Computed values

LDA gives a 2D sheet of WSeTe (isotropic in-plane strain of +1.2%) (remark: without LO-TO splitting) a highest zone-center phonon frequency of 284 cm-1.
MEAM (force field) predicts that B1 AlN (biaxial ε∥ = -0.8%, (111) plane) has an energy relative to the unstrained cell of 2.488 meV/atom and a mean in-plane stress, positive in tension of -5.944 GPa.
r²SCAN gives AgGaSeTe in P3m1 (using the AuGaSeTe cell parameters) a calculated band gap of 0.00 eV.
r²SCAN predicts that TaNbC2 in P-6m2 has a formation energy of -0.58 eV/atom.